Simulation summary

Within r²SCAN+rVV10 shifted to the HSE06 gap, BaAgPuSe3 (Cmcm) is found to have an a-axis refractive index at 589 nm of 3.15, an index of refraction for b-polarized light (589 nm) of 2.74 and a refractive index along the c axis at 589 nm of 2.94.
Within r²SCAN shifted to the HSE06 gap, Mn3Sc3S8 (C2/m) is found to have an index of refraction for b-polarized light (589 nm) of 2.68, a principal refractive index at 589 nm (19° from a) of 2.55 and a n(589 nm) at 15° from c of 2.74.
Within r²SCAN+U shifted to the HSE06 gap, CaNiO(AsO4) (P212121, #19) is found to have an a-axis refractive index at 589 nm of 2.62, an index of refraction for b-polarized light (589 nm) of 2.11 and a refractive index along the c axis at 589 nm of 2.20.
C6H10N4O6 (C2/c, #15) was studied in r²SCAN+rVV10 shifted to the HSE06 gap, where its principal refractive index at 589 nm (21° from a) equals 1.46, its index of refraction for b-polarized light (589 nm) equals 1.81 and its n(589 nm) at 45° from c equals 1.82.
Within r²SCAN shifted to the HSE06 gap, FeGeOS (P212121) is found to have an a-axis refractive index at 589 nm of 2.78, an index of refraction for b-polarized light (589 nm) of 2.57 and a refractive index along the c axis at 589 nm of 2.56.
Li6CuB4O10 (P-1, #2) was studied in r²SCAN shifted to the HSE06 gap, where its n(589 nm) at 43° from c equals 1.51, its index of refraction at 589 nm along a principal axis tilted 51° from b equals 1.63 and its principal refractive index at 589 nm (35° from a) equals 1.66.
BaGa2Sb2 (Pnma, #62) was studied in r²SCAN+rVV10 shifted to the HSE06 gap, where its a-axis refractive index at 589 nm equals 5.08, its index of refraction for b-polarized light (589 nm) equals 4.89 and its refractive index along the c axis at 589 nm equals 4.63.
YAgS2 (P2/m, #10) was studied in r²SCAN shifted to the HSE06 gap, where its n(589 nm) at 27° from c equals 2.54, its index of refraction for b-polarized light (589 nm) equals 2.63 and its principal refractive index at 589 nm (25° from a) equals 2.65.